Computed values

When Mo_Sc (site 3 of 3) in Sc5O2 (space group P-1) (1 in 20) is calculated with BLYP (remark: doubtful: it includes the strain energy of another functional's geometry), the substitution energy is 1.5 eV.
We ran HSE on Ti_Zr (next to 5 Rh and 3 Ru) in Rh2RuZr3 (space group P-3m1) (1 in 18) and found that its substitution energy is 0.2 eV.
When Al_O (site 2 of 2) in Ni4SrO8 (space group R-3m) (1 in 16) is calculated with r2SCAN+rVV10 (remark: doubtful: it includes the strain energy of another functional's geometry), the substitution energy is -2.9 eV.
We ran PET-OMAD-S (machine-learned potential) on Al substituting for Si (6-fold site) in Ni3Si4 (space group R-3m) (1 in 16) and found that its substitution energy is -0.1 eV.
We ran r2SCAN+SOC on Re substituting for W (6-fold site) in W5Si3 (space group C2/c) (1 in 20) (remark: doubtful: it includes the strain energy of another functional's geometry) and found that its substitution energy is 0.1 eV.
We ran GGA-PBEsol on S_O in OsYRa2O6 (space group Fm-3m) (1 in 18) (remark: not the ground state; doubtful) and found that its substitution energy is 3.0 eV.
When Te_Cl (2-fold site) in TaOCl2Br (space group C2/m) (1 in 12) is calculated with r2SCAN+D3(BJ), the substitution energy is 2.9 eV.
We ran HSE on Sn_Ga (site 5 of 5) in AlGa5N3As3 (space group P3m1) (1 in 15) (remark: doubtful: it includes the strain energy of another functional's geometry) and found that its substitution energy is 2.0 eV.
We ran DFT-LDA on In substituting for Sn in Cu3Sn2Bi (space group P63/mmc) (1 in 12) (remark: doubtful: it includes the strain energy of another functional's geometry) and found that its substitution energy is -0.1 eV.
When Ag substituting for Pt in orthorhombic PtSi (space group Pnma) (1 in 16) is calculated with r²SCAN, the substitution energy is 2.4 eV.
We ran r2SCAN+rVV10 on Bi_Hg in HgCN2 (space group P21/c) (1 in 8) and found that its substitution energy is 0.1 eV.
When Au_V in L12 Ir3V (1 in 8) is calculated with GGA-PBEsol, the substitution energy is 3.3 eV.
We ran GGA-PBEsol on Mn_Fe (site 2 of 2) in 6H-FeBaO3 (space group P63/mmc) (1 in 6) and found that its substitution energy is -1.1 eV.
We ran r²SCAN on Fe_Al (11-fold site) in delta-Ni2Al3 (1 in 18) and found that its substitution energy is 1.7 eV.
When Hf_Nb in W7Nb (space group P4/mmm) (1 in 4) is calculated with r2SCAN+rVV10, the substitution energy is 0.3 eV.
When Y_Ba in TaLuBa2O6 (space group Fm-3m) (1 in 8) is calculated with r2SCAN+SOC, the substitution energy is 1.8 eV.
When Bi substituting for S (site 2 of 3) in NaScP2S6 (space group Fdd2) (1 in 24) is calculated with DFT-LDA (remark: doubtful: it includes the strain energy of another functional's geometry), the substitution energy is 2.7 eV.
We ran PET-OMat-S+D3(BJ) (machine-learned potential) on Co substituting for Li (site 1 of 2) in Li2BeSiTe4 (space group I-4) (1 in 8) and found that its substitution energy is 2.5 eV.
We ran TM on Pb substituting for Ga (site 1 of 8) in Ga8TeSe5S2 (space group Pm) (1 in 32) (remark: doubtful: it includes the strain energy of another functional's geometry) and found that its substitution energy is 1.8 eV.
We ran r²SCAN on Ni_Co in CoGd2BaO5 (space group Immm) (1 in 4) and found that its substitution energy is -0.1 eV.
We ran HSE on F_B in AlB2-type ScB2 (space group P6/mmm) (1 in 16) and found that its substitution energy is 0.3 eV.
We ran revTPSS on Tl_Sn (site 2 of 3) in ordered Sn0.5Ge0.5Te (space group C2) (1 in 9) (remark: doubtful: it includes the strain energy of another functional's geometry) and found that its substitution energy is 0.0 eV.
We ran N12 on Sn_In in In4HfMg3 (space group C2/m) (1 in 16) (remark: doubtful: it includes the strain energy of another functional's geometry) and found that its substitution energy is -0.2 eV.
When Cd_Al in AlCuCr (space group P4/nmm) (1 in 8) is calculated with BEEF-vdW, the substitution energy is 1.6 eV.